DFT results

1. TiPtSi₂ (#47): PET-OMat-S (machine-learned potential) (remark: doubtful: it relaxed to a cell whose proportions differ from the given one's by over 8%) heat of formation -0.6 eV/atom
2. TiVC₂ (#47): DFT-PBEsol heat of formation 0.0 eV/atom